Simulation summary

MEAM (force field) predicts that the Ti-Ni-Al compound Ti2NiAl in I4/mmm has an elastic tensor component C44 of 109.9 GPa, a ν (Hill average) of 0.252, a polycrystalline longitudinal sound velocity of 7.199 km/s, a transverse sound velocity vt of the polycrystalline aggregate of 4.146 km/s and a ΘD (elastic) of 562.1 K.
hybrid DFT (HSE06) predicts that the Pt-Ni-Cu-Al compound Pt4NiCuAl9 in Cm has a near-Fermi-level density of states (DOS, window half-width ≈ 0.4 eV) of 0.373 states/eV per atom.